the reactant complex of the gas-phase ligand exchange Ni(tmeda)Cl2 + AlI3 → Ni(tmeda)ClI + AlClI2, triplet; tmeda: tetramethylethylenediamine by ωB97X-D3(BJ) → Ni-Cl distance (bond that the reaction breaks) 2.34 Å, Ni-Cl Mayer bond order (bond that the reaction breaks) 0.56, Al-I distance (bond that the reaction breaks) 2.51 Å, Al-I Mayer bond order (bond that the reaction breaks) 1.01, Ni-I distance (bond that the reaction forms) 4.88 Å, Ni-I Mayer bond order (bond that the reaction forms) 0.00
gas-phase conversion of Ni(CH3O)Cl to Ni(CH3O)2 via protonolysis by CH3OH with release of HCl by ωB97X-D3(BJ) → Ni-Cl distance (reacting bond in the first reactant) 2.08 Å, Ni-Cl Mayer bond order (reacting bond in the first reactant) 1.08, Hirshfeld charge on the Ni in the first reactant 0.40 e, H-O distance (reacting bond in the second reactant) 0.96 Å, H-O Mayer bond order (reacting bond in the second reactant) 0.98